Task: estimate the GGA-PBE result for the point defect Vac_Si× (next to 1 Co and 3 Ni) in cobalt nickel silicide CoNiSi₄ (space group C2/m, no. 12) (supercell of 36 atoms).
Answer: mean outward shift of the defect site's first shell of neighbours -0.048 Å and largest shift of a host atom 0.072 Å

Task: estimate the GGA-PBE result for the point defect Vac_Mg× in magnesium metagermanate (MgGeO₃) (space group C2/m, no. 12) (supercell of 30 atoms).
Answer: mean outward shift of the defect site's first shell of neighbours 0.145 Å and largest shift of a host atom 0.287 Å

Q: What does GGA-PBE give for the point defect Ga_Al× in ordered Ga₀.₅Al₀.₅N (space group C222, no. 21) (-0.5% biaxial strain in the (110) plane (cubic {100}), 32-atom supercell)?
A: The mean outward shift of the defect site's first shell of neighbours is 0.056 Å and the largest shift of a host atom is 0.056 Å.

Q: What does GGA-PBE give for a neutral Mg vacancy in KMgAs (space group Pmmn) (under -3% of biaxial strain in the (100) plane (on the ordered crystal's own axes), 24-atom cell)?
A: The mean outward shift of the defect site's first shell of neighbours is 0.062 Å and the largest shift of a host atom is 0.203 Å.

Q: What does PBE+D3(BJ) give for a neutral S vacancy (site 3 of 4) in TaW2MoS8 (space group P-6m2) (36-atom cell)?
A: The mean outward shift of the defect site's first shell of neighbours is -0.027 Å and the largest shift of a host atom is 0.029 Å.

Q: What does GGA-PBE give for the point defect Vac_Ge× (site 2 of 3) in ordered Ge₀.₃₇₅Si₀.₆₂₅ (space group R3m, no. 160) (supercell of 32 atoms)?
A: The mean outward shift of the defect site's first shell of neighbours is -0.108 Å and the largest shift of a host atom is 0.347 Å.

Task: estimate the rev-vdW-DF2 result for the point defect W_Mo× (site 2 of 2) in ordered W₀.₂₅Mo₀.₇₅Te₂ (space group Imm2, no. 44) (supercell of 24 atoms).
Answer: mean outward shift of the defect site's first shell of neighbours 0.003 Å and largest shift of a host atom 0.006 Å

Task: estimate the PBE+D3(BJ) result for the point defect Se_Sb× (next to 4 Se and 2 Te) in ordered Sb₂Se₁.₅Te₁.₅ (space group Pm, no. 6) (supercell of 40 atoms).
Answer: mean outward shift of the defect site's first shell of neighbours 0.039 Å and largest shift of a host atom 0.237 Å

Task: estimate the GGA-PBE result for the point defect Vac_Mg× in ordered Mg₀.₅Zn₀.₅O (space group Pmn2₁, no. 31) (supercell of 32 atoms).
Answer: mean outward shift of the defect site's first shell of neighbours 0.269 Å and largest shift of a host atom 0.450 Å

Task: estimate the GGA-PBEsol result for the point defect Vac_O× (site 4 of 5) in lead titanium tin oxide Pb₂TiSnO₆ (space group Amm2, no. 38) (supercell of 30 atoms).
Answer: mean outward shift of the defect site's first shell of neighbours -0.309 Å and largest shift of a host atom 0.314 Å

Q: What does r²SCAN give for the point defect Vac_Te× (site 3 of 6) in mercury zinc telluride Hg₂ZnTe₃ (space group P1, no. 1) (supercell of 24 atoms)?
A: The mean outward shift of the defect site's first shell of neighbours is -0.130 Å and the largest shift of a host atom is 1.454 Å.

Task: estimate the GGA-PBE result for the point defect Vac_O× (site 6 of 7) in ScInSiGeO₇ (space group P1, no. 1) (supercell of 33 atoms).
Answer: mean outward shift of the defect site's first shell of neighbours -0.081 Å and largest shift of a host atom 0.576 Å

Task: estimate the GGA-PBEsol result for a neutral Cr vacancy (site 2 of 3) in Cr2S3 (space group R-3) (30-atom cell).
Answer: mean outward shift of the defect site's first shell of neighbours -0.011 Å and largest shift of a host atom 0.089 Å

Q: What does GGA-PBEsol give for the point defect Vac_Br× in vacancy-ordered double perovskite cesium hexabromostannate (space group Fm3̄m, no. 225) (supercell of 36 atoms)?
A: The mean outward shift of the defect site's first shell of neighbours is 0.203 Å and the largest shift of a host atom is 0.203 Å.

Task: estimate the r²SCAN result for the point defect Vac_O× (3-fold site) in hafnium oxide (HfO₂) (space group Pca2₁, no. 29) (supercell of 24 atoms).
Answer: mean outward shift of the defect site's first shell of neighbours -0.004 Å and largest shift of a host atom 0.070 Å

Q: What does GGA-PBE give for the point defect Vac_Zn× (next to 3 S and 1 Se) in ordered ZnS₀.₈Se₀.₂ (space group I4̄, no. 82) (supercell of 30 atoms)?
A: The mean outward shift of the defect site's first shell of neighbours is -0.056 Å and the largest shift of a host atom is 0.118 Å.

Q: What does GGA-PBE give for the point defect Vac_Ga× (3-fold site) in gold gallium antimonide AuGa₈Sb (space group C2, no. 5) (supercell of 30 atoms)?
A: The mean outward shift of the defect site's first shell of neighbours is -0.079 Å and the largest shift of a host atom is 1.118 Å.

Q: What does GGA-PBEsol give for a neutral Sn-on-Ge antisite (site 3 of 9) in SnGe9 (space group R3m) (30-atom cell)?
A: The mean outward shift of the defect site's first shell of neighbours is 0.129 Å and the largest shift of a host atom is 0.132 Å.

Task: estimate the r²SCAN result for the point defect Ge_Hf× in GeHfO₄ (space group P6₃mc, no. 186) (supercell of 36 atoms).
Answer: mean outward shift of the defect site's first shell of neighbours -0.185 Å and largest shift of a host atom 0.202 Å

Q: What does GGA-PBEsol give for a neutral Nb vacancy in NbP (space group I41md) (under +1% of biaxial strain in the (001) plane, 36-atom cell)?
A: The mean outward shift of the defect site's first shell of neighbours is -0.032 Å and the largest shift of a host atom is 0.083 Å.

Task: estimate the GGA-PBE result for a neutral Ta vacancy in M-YTaO4 (space group C2/c) (24-atom cell).
Answer: mean outward shift of the defect site's first shell of neighbours 0.199 Å and largest shift of a host atom 0.379 Å

Task: estimate the GGA-PBE result for a neutral O vacancy (4-fold site) in Na3H6VO7 (space group R3) (34-atom cell).
Answer: mean outward shift of the defect site's first shell of neighbours 0.259 Å and largest shift of a host atom 0.259 Å

Task: estimate the GGA-PBEsol result for the point defect Cd_As× in Cd₂AsI (space group R3m, no. 160) (supercell of 28 atoms).
Answer: mean outward shift of the defect site's first shell of neighbours -0.222 Å and largest shift of a host atom 0.766 Å

Q: What does GGA-PBE give for the point defect Vac_Mg× in ordered Mg₀.₇₅Zn₀.₂₅O (space group Pm3̄m, no. 221) (supercell of 32 atoms)?
A: The mean outward shift of the defect site's first shell of neighbours is 0.120 Å and the largest shift of a host atom is 0.130 Å.